## Ag3Au2 (space group P-1), (2 0 1)-oriented surface
r²SCAN results
work function: 4.7 eV

## Sc2SbTe (space group P63/mmc), (10-10) surface
r²SCAN results
work function: 3.9 eV

## YZnGe (space group P63/mmc), (11-28)-oriented surface
r2SCAN+rVV10 results
work function: 3.9 eV

## Sc2RuIn (space group Fm-3m), (331) surface
r²SCAN results
work function: 3.7 eV

## ZrNb2C2 (space group Immm), (0 1 0)-oriented surface
r²SCAN results
work function: 3.7 eV

## Hf2CuGe2 (space group P4/mbm), (100) surface
r²SCAN results
work function: 4.2 eV

## Sc2AgSi2 (space group P4/mbm), (2 1 1)-oriented surface
GGA-PBEsol results
work function: 4.0 eV

## GdIr2Si2 (space group P4/nmm), (1 0 0)-oriented surface
r2SCAN+rVV10 results
work function: 4.4 eV

## LiNb2O5 (space group Cmcm), (1 3 0)-oriented surface
r²SCAN results
work function: 3.1 eV

## W5N6 (space group P63/mcm), (11-24)-oriented surface
r2SCAN+rVV10 results
work function: 4.3 eV

## Ti5AlSb2 (space group I4/mcm), (0 0 1)-oriented surface
r²SCAN results
work function: 3.7 eV

## C15 SrPt2, (1 0 0)-oriented surface
r2SCAN+rVV10 results
work function: 3.1 eV

## α-Ta3P, (1 2 0)-oriented surface
r²SCAN results
work function: 4.1 eV

## NbRhSi (space group Pnma), (0 1 2)-oriented surface
r²SCAN results
work function: 4.3 eV

## Sb8S3 (space group R-3m), (01-15)-oriented surface
r2SCAN+D4 results
work function: 4.4 eV

## Nd2Ta3Si4 (space group P21/c), (1 0 0)-oriented surface
r²SCAN results
work function: 3.9 eV

## Mg2In7 (space group P-31m), (2-1-12)-oriented surface
r²SCAN results
work function: 3.9 eV

## Sr2Ir2In (space group C2/c), (1 1 -1)-oriented surface
r²SCAN results
work function: 2.9 eV

## CePtSi2 (space group Cmcm), (1 3 1)-oriented surface
r²SCAN results
work function: 3.9 eV

## Zr5N2 (space group C2/c), (7 1 -1)-oriented surface
r²SCAN results
work function: 3.2 eV

## Ta4GaSi (space group P4/mcc), (1 1 2)-oriented surface
r²SCAN results
work function: 4.1 eV

## ω-IrCu2Al7, (1 1 0)-oriented surface
r²SCAN results
work function: 4.1 eV

## Sc2SiI2 (space group R-3m), (0001)-oriented surface
r2SCAN+D4 results
work function: 4.5 eV